optPBE-vdW gives InGa3Al2N6 (C2) (remark: doubtful: it includes the strain energy of another functional's geometry) a formation energy per atom of -0.77 eV per atom.

DFT (r2SCAN) gives Co3Fe4Ni2Pt (P4mm, No. 99) a formation energy per atom of -0.15 eV per atom.

DFT (r2SCAN) gives Pb on the Mn site in Mn2O5Sr2 (Pbam, No. 55) (site fraction 1/8) (remark: not the ground state) a ΔE_sub of 3.70 eV.

r2SCAN+SOC predicts that the (010) face of MoSiTa (Ima2, No. 46) (6.0 Å thick film) (remark: doubtful: it includes the strain energy of another functional's geometry) has a surface energy of 3.11 J/m^2.